CeFeGe<sub>3</sub> in I4mm, No. 107, +2% uniaxial strain along [001], other dimensions held
functional: DFT-PBEsol
frequency of the lowest Γ-point optical mode (negative values denote imaginary frequencies): 99.67 cm⁻¹

LuZn<sub>2</sub>In in Fm-3m, No. 225
functional: DFT-r2SCAN
formation energy from the elements: -0.3 eV/atom

InB<sub>3</sub>P<sub>3</sub>As in P3m1, No. 156
functional: DFT-HSE06
remark: doubtful: the cell is unstable against strain in DFT
stiffness matrix element C11: 242.1 GPa
stiffness matrix element C12: 65.79 GPa
stiffness matrix element C13: 11.15 GPa
stiffness matrix element C33: 82.14 GPa
stiffness matrix element C44: -22.88 GPa

Na2TeO4 in I4/mmm
functional: DFT-PBEsol
frequency of the lowest Γ-point optical mode (negative values denote imaginary frequencies): 49.74 cm⁻¹
average ε<sub>∞</sub>: 3.477
polarization-averaged long-wavelength refractive index: 1.865
signed birefringence (n<sub>ε</sub> − n<sub>ω</sub>): -0.147

AlNbO<sub>4</sub> in C2/c, No. 15
functional: DFT-PBEsol
crystallographic density D<sub>x</sub>: 5.321 g/cc
mean nearest-neighbour distance: 1.822 Å
a: 6.721 Å
lattice parameter b: 10.14 Å
lattice parameter c: 4.757 Å
β (conventional cell): 134.9 degrees

CuBSSe in I2<sub>1</sub>2<sub>1</sub>2<sub>1</sub>, No. 24
functional: DFT-r2SCAN
a: 5.033 Å
lattice parameter b: 5.236 Å
lattice parameter c: 9.354 Å
crystallographic density D<sub>x</sub>: 4.995 g/cc
mean nearest-neighbour distance: 2.067 Å
average distance from Cu to its 4 nearest neighbors: 2.328 Å

Mg<sub>3</sub>ZnSe<sub>2</sub>Te<sub>2</sub> in R3m, No. 160
functional: DFT-PBEsol
V/N: 28 A^3/atom

Pd<sub>2</sub>Au<sub>7</sub> in P-31m, No. 162
functional: DFT-PBEsol
electronic DOS in a window of about ±0.4 eV centered on the Fermi energy: 0.383 states/eV per atom